We ran HSE06-D3(BJ)//r²SCAN+rVV10 on the ligand transfer O* + Hhfac → O-H* + hfac*, which hands hfac to a top Si atom (originally bonded to 4 O) on amorphous SiO₂ containing 1.4 free OH per nm² (periodic surface cell, 1.45 nm² in area) (remark: not checked against measurements; a higher saddle may lie on the way; one patch of a glass that a learned potential made; the barrier may be largely the molecule's release from another site; the site is in a strained three-membered ring; the surface is metastable, as it has a lower form) and found that its activation barrier (from the adsorbed state) is 1.02 eV, its transition-state energy (relative to the separated reactants) is 0.11 eV and its overall barrier (largest rise from any state to a later one) is 1.02 eV.

When tetragonal (P42/nmc) ZrO₂:Sm with Sm at a cation-site fraction of 12.5% and compensating V_O at an O-site fraction of 3.12% (cell and ions relaxed to zero stress, single Zr₂₈Sm₄O₆₂ SQS cell) is calculated with r²SCAN+rVV10, the mean Bader charge of Sm is 2.22 e, the mean Bader charge of Zr is 2.69 e and the mean Bader charge of O is -1.36 e.

When an ordered monolayer of the carboxylic acid C12H24O2 (R-COOH → RCOO* + H*, R = undecyl, H* on a surface anion) on pristine (0001) face of the α polymorph of Al₂O₃ (packing density 5.11 molecules/nm², 1 per supercell) is calculated with rev-vdW-DF2 (remark: not checked against measurements), the reaction energy per molecule (from the uncoated surface and the gas, negative if favourable) is -2.97 eV and the reaction energy per area (from the uncoated surface and the gas, negative if favourable) is -15.2 eV/nm².

We ran LAK with a full core hole on r²SCAN geometries on an O atom (neighbours Ga at 1.84 Å (which has 4 O), Ga at 1.84 Å (4 O), Ga at 2.00 Å (5 O)) in amorphous Ga2O3 (defect-free, quenched sample 4, 1 eV broadening, energy scale calibrated to ZnO's measured peak) (remark: such values missed their lab check; a learned potential made the glass) and found that its onset of the O K-edge absorption (where the cross-section reaches 0.25 Mb) is 532.74 eV, its centroid of the O K-edge absorption (over 528 to 548 eV) is 538.87 eV, its peak energy of the O K-edge absorption (1st of 3 peaks) is 534.3 eV, its peak energy of the O K-edge absorption (2nd of 3 peaks) is 536.0 eV and its peak energy of the O K-edge absorption (3rd of 3 peaks) is 539.3 eV.

When a C atom (bonded to O, and to Al of the surface) of intact adsorbed CO on clean AlN(101̄0) (adsorbed at a surface density of 1.08 × 10¹⁴ per cm²) is calculated with r²SCAN on r²SCAN+rVV10 geometries, the Bader charge of C (ground state) is 0.94 e.

When a Zn atom (bonded to 4 O; 3.58 Å from the defect) at an O vacancy (charge +2; the missing O was bonded to 2 In, 1 Ga and 1 Zn; nearest metals Ga at 2.2 Å, Zn at 2.4 Å, In at 2.4 Å, In at 3.0 Å and Zn at 3.4 Å) in glassy InGaZnO₄ is calculated with LAK on r²SCAN geometries (remark: such values missed their lab check; a learned potential made the glass), the quadrupole coupling C_Q of ⁶⁷Zn is -19.6 MHz.

When a surface Ru atom (bonded to 9 Ru, and to Cl of the adsorbate; level with the adsorbate-free surface's top heavy atom) beside intact adsorbed HCl on bare Ru(0001) (coverage 0.99 per nm²) is calculated with r²SCAN on r²SCAN+rVV10 geometries (remark: at best metastable, as a reacted form is lower), the Bader charge of Ru (ground state) is 0.03 e and the Bader charge of Ru (with the core hole, counting its charge) is -0.24 e.

When a free-standing (112) slab of tetragonal (P42/nmc) HfO₂ with 8 cation layers (indexed with a = 3.6 Å, b = 3.6 Å, c = 5.2 Å, coverage of 2 H₂O per 36 Å² on each surface) is calculated with r²SCAN+rVV10 (remark: this method missed its lab check; it may have no barrier to the lower form; only metastable), the surface energy (mean of both faces, relative to the crystal and free H2O at 0 K) is 0.4 J/m2 and the energy change from the bare film (per H2O taken up, negative if favorable) is -1.922 eV.

We ran ωB97M-V//ωB97X-D3(BJ) on the polar dissociation of an isolated SiH₃ molecule to SiH₂⁺ and H⁻ by electron impact (remark: not checked against measurements) and found that its thermochemical threshold energy at 0 K is 11.10 eV.

When GaCl₃ on the bare p(2×2)-reconstructed Si(100) surface with buckled dimers (undissociated, 0.85 molecules/nm²) is calculated with RPBE-D3//r²SCAN+rVV10 (remark: the same calculation in r2SCAN+rVV10 missed its lab check; partly dissociated, with a bond stretched by over 18%; counts from the monomer, though the vapour can be largely dimers; at best metastable, as a reacted form is lower in r2SCAN+rVV10), the adsorption energy (negative if bound) is -2.30 eV.

We ran r²SCAN with half a core hole on an O atom (of a hydroxyl; neighbours In at 2.17 Å (which has 5 O), Zn at 2.26 Å (6 O), In at 2.27 Å (5 O); H at 0.971 Å; 0.97 Å from the defect) at interstitial H (charge +1; as a hydroxyl; nearest metals In at 2.5 Å, In at 2.6 Å, Zn at 2.7 Å, In at 2.8 Å and Zn at 2.8 Å) in amorphous oxide with a metal composition of In:Ga:Zn = 1:1:2 (broadened by 1 eV, energy scale aligned to the experimental peak of ZnO) (remark: such values missed their lab check; a learned potential made the glass) and found that its onset of the O K-edge absorption (where the cross-section reaches 0.25 Mb) is 533.34 eV, its centroid of the O K-edge absorption (over 528 to 548 eV) is 539.71 eV, its peak energy of the O K-edge absorption (1st of 2 peaks) is 535.6 eV and its peak energy of the O K-edge absorption (2nd of 2 peaks) is 540.0 eV.

When gaseous InCl2(OMe)⁺ (doublet, cation of: dichloro(methoxo)indium) is calculated with ωB97X-D3(BJ), the shortest In-Cl distance (center to ligand) is 2.221 Å, the longest In-Cl distance (center to ligand) is 2.232 Å, the In-O distance is 2.230 Å, the Cl-In-Cl angle is 155 degrees, the smallest Cl-In-O angle is 101 degrees and the largest Cl-In-O angle is 104 degrees.

We ran harmonic transition-state theory on RPBE//rev-vdW-DF2 on the formation of AlI₂* and CH₃CH(CH₂)CH₃* from Al(CH₃CH(CH₂)CH₃)I2* on the Al-terminated γ-TiAl(110) slab (remark: only an estimate, as no saddle converged) and found that its log10 of the forward rate constant in s⁻¹ (200 °C) is 8.7, its log10 of the forward rate constant in s⁻¹ (300 °C) is 9.3, its log10 of the forward rate constant in s⁻¹ (400 °C) is 9.7, its log10 of the backward rate constant in s⁻¹ (300 °C, per site at unit coverages) is 8.7 and its log10 of the reaction probability per collision from the gas (300 °C) is -2.1.

We ran r²SCAN-D4//ωB97X-D3(BJ) on the gas-phase dissociation IrCp(PF3) → IrCp + PF3 (remark: not checked against measurements; a ground state's spin is unsure) and found that its bond dissociation energy at 0 K is 3.08 eV.

We ran r²SCAN+rVV10//rev-vdW-DF2 on the reaction Hdmap* → dmap* + H* on Al-terminated θ-CuAl2(001) (Hdmap: 1-dimethylamino-2-propanol, dmap: 1-dimethylamino-2-propoxide) (remark: the same calculation in rev-vdW-DF2 missed its lab check) and found that its activation barrier from the adsorbed reactant is 0.26 eV and its energy of the transition state relative to the gas-phase reactant is -1.14 eV.

We ran HSE06 on r²SCAN geometries on an O atom (neighbours Ga at 1.86 Å (which has 3 O), Zn at 1.96 Å (4 O), In at 2.17 Å (6 O); 3.42 Å from the defect) at an O vacancy holding one H (charge 0; as H on metal; the missing O was bonded to 2 In and 1 Ga; nearest metals Zn at 1.7 Å, Ga at 1.9 Å, In at 2.4 Å, In at 2.5 Å and In at 3.8 Å) in amorphous oxide with a metal composition of In:Ga:Zn = 1:2:1 (remark: not checked against measurements; a learned potential made the glass; it may ionize in a larger cell; this form is never the stable one in HSE06) and found that its isotropic ¹⁷O hyperfine coupling is -77.0 MHz, its principal ¹⁷O hyperfine value (smallest in size) is -66.0 MHz, its principal ¹⁷O hyperfine value (middle in size) is -66.0 MHz and its principal ¹⁷O hyperfine value (largest in size) is -99.0 MHz.

We ran DFT (r2SCAN) on F_O in amorphous In-Ga-Zn-O (In:Ga:Zn = 2:2:1) (on a fourfold-coordinated O site with In neighbors at 2.10, 2.11, 2.16 and 2.65 Å in the defect-free host) (remark: a learned potential made the glass; not checked against measurements; one site in one model; includes a lasting rearrangement of the glass; in a larger cell the conduction band may take its electrons) and found that its transition level below conduction band (+1/-1) is -0.50 eV.

When a polar Pca2_1 Hf₀.₅Zr₀.₅O₂(001) slab between the (110) faces of two tungsten electrodes shorted together (8 cation planes thick, ordered alloy, bcc W strained to fit the film, abrupt single-domain model, polarization counted from cubic fluorite, with 1/2 O removed and 1/2 N added for each outermost cation at its top interface, polarized away from the top interface) is calculated with PBEsol on r²SCAN+rVV10 geometries (remark: not checked against measurements), the out-of-plane electric field in the film (negative if it opposes the polarization) is 1.1 MV/cm.

When a Si vacancy (VSi) in zircon-type HfSiO₄ (charge -1, spin 1/2, about C1 symmetry, nucleus: Si with 4 O at 1.63 Å, 2.91 Å from the atom with the most spin) is calculated with DD-PBE0 on HSE06 geometries (remark: the isotropic part lacks core polarization), the isotropic ²⁹Si hyperfine coupling a is -0.16 MHz and the axial ²⁹Si hyperfine coupling b (A∥ = a + 2b) is -0.51 MHz.

When an interstitial Mn atom (Mnᵢ) in Ge (lowest-energy configuration for each charge state) is calculated with hybrid DFT (HSE06), the change in formation energy at a hydrostatic volume change of -1.5% (charge +2, Fermi level at the valence band top) is 115 meV, the change in formation energy at a hydrostatic volume change of +1.5% (charge +2, Fermi level at the valence band top) is -110 meV, the change in formation energy at -2% biaxial strain in the (001) plane in the most favourable orientation (charge +2, Fermi level at the valence band top) is 398 meV, the change in formation energy at +2% biaxial strain in the (001) plane in the most favourable orientation (charge +2, Fermi level at the valence band top) is 163 meV, the change in formation energy at -1% strain under uniaxial stress along [110] in the most favourable orientation (charge +2, Fermi level at the valence band top) is 184 meV and the change in formation energy at +1% strain under uniaxial stress along [110] in the most favourable orientation (charge +2, Fermi level at the valence band top) is 39 meV.

When an O atom (bonded to 1 In, 1 Ga and 1 Zn; 2.98 Å from the defect) at an O vacancy holding one H (charge +1; as H on metal; the missing O was bonded to 3 Ga; nearest metals Ga at 1.7 Å, Ga at 1.9 Å, Ga at 2.0 Å, Zn at 3.5 Å and Zn at 3.5 Å) in amorphous oxide with a metal composition of In:Ga:Zn = 1:3:2 is calculated with HSE06 on r²SCAN geometries (remark: such values missed their lab check; a learned potential made the glass), the quadrupole coupling C_Q of ¹⁷O is 5.05 MHz.

When the etch step (*Ge)2(*GeH)Si(OH) + H2O(g) → (*Ge)2Si(OH)2 + *GeH2 (H2O breaking the Si-Ge dimer bond) on hydrogen-passivated Si₀.₅Ge₀.₅(100)-2×1 surface with a single H bonded to every dimer atom (reacting Si: initial d(Si-O) = 1.66 Å, d(Si-Ge) = 2.39, 2.39, 2.46 Å, 2.46 Å bond broken, 1.22 nm² supercell) is calculated with HSE06-D3(BJ)//r²SCAN+rVV10 with a ωB97M-V cluster correction (remark: r2SCAN+rVV10 missed its lab check on barriers; one random arrangement of the alloy), the activation barrier (from the adsorbed state) is 1.21 eV, the transition-state energy (relative to the separated reactants) is 0.78 eV and the reverse barrier is 1.82 eV.

We ran HSE06 on r²SCAN geometries on a Zn atom (bonded to 4 O at 1.89 to 2.11 Å) in amorphous oxide with a metal composition of In:Ga:Zn = 4:2:3 (quenched sample no. 5, free of defects) (remark: such values missed their lab check; a learned potential made the glass) and found that its quadrupole coupling C_Q of ⁶⁷Zn is -22.0 MHz.

When the reaction O-H* + Hf(NO3)4 → O-Hf(NO3)3* + HNO3 on amorphous MoO3 with 4.1 OH per nm² (a model of molybdenum's native oxide) (1.46 nm² cell) is calculated with HSE06-D3(BJ)//r²SCAN+rVV10 (remark: not checked against measurements; a structure isn't fully relaxed; one patch of a glass that a learned potential made), the reaction energy (from the separated reactants to the separated products) is -0.61 eV.

When the second transition state in the aqueous cleavage of the Si-F bond of Si(SiH3)3-F (a cluster model of silicon after a halogen's etch) by water (helped by HF) (3 further explicit waters, etchant at 1 mol/L, associative path; at this point: Si-F breaks and H transfer) is calculated with ωB97M-V/SMD//B3LYP-D4, the Si-F Wiberg bond order (bond to the leaving group) is 0.20, the intrinsic atomic orbital charge on the central Si is 0.47 e and the intrinsic atomic orbital charge on the leaving F is -0.62 e.

We ran transition-state theory on optB88-vdW//r²SCAN+rVV10 (no better than guessing on published processes) on the initial uptake of MoO2Cl2 with no inhibitor on bare Mo(110) versus hydroxylated monoclinic ZrO2(-111), with 4.5 bridging OH per nm² (precursor at 10 Pa) (remark: r2SCAN+rVV10 missed its lab check on sticking probabilities; first steps on ideal surfaces, not a film's selectivity; this approach missed its lab check on selectivity; uptake on Mo(110) may be too high; uptake on ZrO2 may be too high) and found that its log10 of the uptake rate on Mo(110) over that on ZrO2 (250 °C) is 0.0, its log10 of the uptake rate on Mo(110) over that on ZrO2 (400 °C) is 0.0 and its log10 of the uptake rate on Mo(110) over that on ZrO2 (550 °C) is 0.0.

We ran DFT (r2SCAN) on single hydrogen atom at an oxygen vacancy site in amorphous In-Ga-Zn oxide, cation ratio In:Ga:Zn = 3:1:1 (total charge -1, r(H–In)₁ = 1.80 Å, r(H–In)₂ = 2.02 Å, r(H···O) = 2.56 Å to the nearest O) (remark: a learned potential made the glass; this method's wavenumbers just missed their lab check) and found that its highest harmonic wavenumber of H is 1493 cm-1 and its Bader charge of H is -0.43 e.

When SiHBr₃_ads → SiBr₃_ads + H_ads on silicon-terminated tetragonal MoSi₂(112) is calculated with harmonic transition-state theory on RPBE//rev-vdW-DF2 (remark: the reactant is unbound in this method, so this means little), the log10 of the forward rate constant in s⁻¹ (200 °C) is 7.1, the log10 of the forward rate constant in s⁻¹ (300 °C) is 8.0 and the log10 of the forward rate constant in s⁻¹ (400 °C) is 8.7.

We ran HSE06 on r²SCAN geometries on an O atom (bonded to 2 Ga and 1 Zn; 3.45 Å from the defect) at an O vacancy (charge 0; the missing O was bonded to 1 Ga and 2 Zn; nearest metals Ga at 1.5 Å, Zn at 1.6 Å, Zn at 2.0 Å, Ga at 3.1 Å and Zn at 3.6 Å) in amorphous Ga-Zn-O with Ga:Zn = 1:2 (remark: such values missed their lab check; a learned potential made the glass; the sign means little, as η is near 1) and found that its quadrupole coupling C_Q of ¹⁷O is 4.70 MHz.

We ran hybrid DFT (HSE06) on interstitial H in non-crystalline Ga-Zn oxide of metal ratio Ga:Zn = 1:1 (structure 5, 162 atoms per cell) (remark: a learned potential made the glass; not checked against measurements; the RPA puts such levels lower in energy) and found that its transition level below conduction band (+1/-1, between each charge's most stable site, counting only the hydride at -1) is -0.24 eV and its transition level below conduction band (+1/-1, between each charge's most stable site) is -0.08 eV.

When dissociative ionization of gaseous TaCl(OH) by electron impact to give TaCl + OH⁺ + 2 e⁻ is calculated with PBE0-D3(BJ)//ωB97X-D3(BJ) (remark: not checked against measurements; includes a large, rough spin-orbit shift; a ground state's spin is unsure), the thermochemical threshold energy at 0 K is 18.66 eV.

When N_O in amorphous In-Ga-Zn-O (In:Ga:Zn = 3:2:1) (defect charge 0, two Ga–N bonds of 1.90 and 1.93 Å and one In–N bond of 2.22 Å) is calculated with DFT (r2SCAN) (remark: a learned potential made the glass), the Bader charge of that N is -1.16 e.